wurtzite GaN in P63mc, interstitial N, charge +2, spin 1/2, about C1 symmetry, nucleus: N with 4 Ga at 1.88 to 1.96 Å, 3.69 Å from the atom with the most spin; PBEsol on HSE06 geometries; ¹⁴N isotropic hyperfine coupling constant: 6.11 MHz; ¹⁴N dipolar HFCC A_dip (A∥ = A_iso + 2A_dip): 1.64 MHz; ¹⁴N nuclear quadrupole coupling constant: 0.55 MHz; net unpaired spin inside the atomic Voronoi polyhedron: 0.031 electrons
beta-Si₃N₄, platinum replacing silicon (Pt(Si)), charge -1, spin 1/2, about C1 symmetry, nucleus: N with 3 Si at 1.74 to 1.78 Å, 3.04 Å from the atom with the most spin; r2SCAN on HSE06 geometries (remark: in a test radical the isotropic part was over 25% off the all-electron value); ¹⁴N isotropic hyperfine coupling constant: 8.12 MHz; ¹⁴N dipolar HFCC A_dip (A∥ = A_iso + 2A_dip): 1.89 MHz
wurtzite AlN in P63mc, vacancy of N next to interstitial H, charge +1, spin 1/2, about C1 symmetry, nucleus: N with 4 Al at 1.85 to 1.90 Å, 1.85 Å from the atom with the most spin, mean of 2 alike; PBEsol on HSE06 geometries (remark: this charge is never the stable one); ¹⁴N isotropic hyperfine coupling constant: 13.6 MHz; ¹⁴N dipolar HFCC A_dip (A∥ = A_iso + 2A_dip): 1.82 MHz; net unpaired spin inside the atomic Voronoi polyhedron: 0.041 electrons